DFT results

According to RPBE on r²SCAN+rVV10 geometries, a zero-bias MIM junction of FE Hf₀.₅Zr₀.₅O₂(001) (Pca2_1) with W(110) on both sides (ordered-alloy slab of 8 cation planes, bcc W strained to fit the slab, abrupt single-domain approximation, polarization with respect to cubic fluorite, 1/2 O introduced per terminating cation at the upper interface) (remark: not checked against measurements; such voltages were far off in lab checks, mostly with the wrong sign) has a built-in potential at zero displacement field (top minus bottom electron barrier) of -0.15 V.
At the r²SCAN+rVV10 level, a zero-bias MIM junction of FE Hf₀.₅Zr₀.₅O₂(111) (Pca2_1) with Ru(0001) on both sides (6 cation planes thick, ordered alloy, hcp Ru strained to fit the film, abrupt single-domain model, polarization counted from cubic fluorite, with Si in place of all the outermost cations at its top interface) (remark: not checked against measurements; such voltages were far off in lab checks, mostly with the wrong sign) shows a built-in potential at zero displacement field (top minus bottom electron barrier) of 0.08 V.
According to LDA on r²SCAN+rVV10 geometries, a shorted capacitor of polar (Pca21) Hf0.5Zr0.5O2 (001) between Mo(110) electrodes (8 cation planes thick, ordered alloy, bcc Mo strained to fit the film, single domain, polarization counted from cubic fluorite, with Si in place of all the outermost cations at its top interface) (remark: not checked against measurements; an interface reacted; such voltages were far off in lab checks, mostly with the wrong sign) has a built-in potential at zero displacement field (top minus bottom electron barrier) of -0.31 V.